Calculated properties

[ωB97M-V//ωB97X-D3(BJ)] gaseous Al(SH)2, name: bis(sulfanyl)aluminium: change in cation energy upon geometry optimization from the neutral structure = -0.86 eV, anion relaxation energy (E_relaxed − E_neutral geometry) = -0.46 eV